First-principles data

With ωB97M-V//ωB97X-D3(BJ), we obtain for gaseous GeS2 (name: germanium disulfide) (remark: not checked against measurements) an adiabatic ionization energy of 10.02 eV, a vertical electron affinity of 0.57 eV, an adiabatic electron affinity of 1.98 eV and an anion vertical detachment energy of 2.91 eV.